[r²SCAN] orthorhombic La2OS2 in Pnma, No. 62: average net Bader charge per La atom = 2.01 e, average net Bader charge per O atom = -1.35 e, average net Bader charge per S atom = -1.34 e
[r²SCAN] tetragonal intermetallic LaIr2Ga2 in P4/nmm, No. 129: average net Bader charge per La atom = 1.67 e, average net Bader charge per Ir atom = -1.27 e, average net Bader charge per Ga atom = 0.44 e
[r²SCAN] CsRb2Ga9 in I-4m2: in-plane (ab) electron effective mass = 0.50 m_0, me* along c = 0.57 m_0
[r2SCAN+rVV10] C4H3KN2O4 in C2/c: elastic stiffness C11 = 42.1 GPa, elastic stiffness C12 = 16.0 GPa, elastic stiffness C13 = 9.2 GPa, elastic stiffness C22 = 45.4 GPa, elastic stiffness C23 = 7.9 GPa, elastic stiffness C33 = 19.3 GPa
[r2SCAN+rVV10] tetragonal intermetallic CaLa2Bi2 in P4/mbm, No. 127: imaginary part of the interband dielectric function at 0.5 eV = 13, imaginary part of the interband dielectric function at 0.75 eV = 16, imaginary part of the interband dielectric function at 1 eV = 16, imaginary part of the interband dielectric function at 1.25 eV = 14, imaginary part of the interband dielectric function at 1.5 eV = 13, imaginary part of the interband dielectric function at 2 eV = 12
[r²SCAN] orthorhombic intermetallic NiPt6Al2 in Fmmm, No. 69: average net Bader charge per Ni atom = 0.26 e, average net Bader charge per Pt atom = -0.80 e, average net Bader charge per Al atom = 2.26 e
[r²SCAN] orthorhombic TlAg6O8(NO3) in Fmm2, No. 42: per-atom electron population of the occupied Tl(6s) states = 0.9, occupied Tl 6s band center relative to the Fermi level = -5.73 eV, per-atom electron population of the occupied Tl(6p) states = 0.7, occupied Tl 6p band center relative to the Fermi level = -3.99 eV, per-atom electron population of the occupied Ag(4d) states = 9.3, occupied Ag 4d band center relative to the Fermi level = -4.10 eV
[r2SCAN+rVV10] triclinic bismuth iridium bromide Bi34Ir3Br37 in P1, No. 1: cell volume per atom = 32.7 A^3/atom